Simulation summary

| Crystal | Space group | Case | Functional | Remark | Result |
|---|---|---|---|---|---|
| YNi$_2$Ga intermetallic | - | thin film exposing the (11$\bar{2}$0) face, thickness ≈ 12 Å, indices referred to the ordered cell | HSE06 hybrid DFT | - | work function Φ 4.06 eV |
| HgSnBi2 | Fm-3m | (110) surface, 10.8 Å film | WC | doubtful | density of states within about 0.2 eV of the Fermi energy 0.527 states/eV per atom |
| CaYRh$_4$Sn$_2$ intermetallic | P$\bar{6}$m2 | (11$\bar{2}$0)-oriented surface, 4.4-Å-thick slab | PBEsol+DMFT | - | largest long-lived d-shell local moment in the paramagnetic state 0.118 μB; maximum equal-time d-shell moment 1.156 μB; quasiparticle mass enhancement 1.146 |
| GeSc$_2$Te$_4$ | I$\bar{4}$m2 | - | HSEsol | - | calculated bandgap 0.77 eV |
| La$_3$Au$_4$Sn$_2$ intermetallic | C2/m | (010)-oriented surface, 4.7-Å-thick slab | r2SCAN meta-GGA | - | surface energy 1.02 J/m^2 |
| cadmium hafnium fluoride CdHfF$_6$ | Fm$\bar{3}$m | - | HSE06 hybrid DFT | - | volume 19.0 A^3/atom |
| Ba3Ti2O6 | I4/mmm | Cd substituting for Ti, 1 in 6 | DFT (PBEsol) | doubtful: it relaxed to a cell whose proportions differ from the given one's by over 8% | ΔE$_{sub}$ 3.17 eV |
| ThAu2In | Fm-3m | (110) surface, 10.0 Å film | HSE06 hybrid DFT | doubtful: it includes the strain energy of another functional's geometry | surface energy 1.06 J/m^2 |
| zirconium tin sulfide ZrSnS$_4$ | P2$_1$ | - | PET-OMAD-S (machine-learned potential) | - | volume 21.4 A^3/atom |
| Mg$_2$AuIn intermetallic | P4/mmm | calcium substituting for magnesium ($\mathrm{Ca_{Mg}}$), substitution level 1/16 | r2SCAN+SOC | - | density of states within about 0.4 eV of the Fermi energy 0.327 states/eV per atom |
| Mg3Ir2CuIn3 | P-62m | Li substituting for Mg, 1 in 9 | r2SCAN+SOC | - | ΔE$_{sub}$ 0.25 eV |
| IrPdCoNiSi$_2$ | Pmm2 | - | DFT-LDA | - | density of states within about 0.4 eV of the Fermi energy 0.721 states/eV per atom; enthalpy of mixing ΔH$_{mix}$ from the P4mm end members IrPdNi$_2$Si$_2$ and IrPdCo$_2$Si$_2$ 2.467 meV per atom |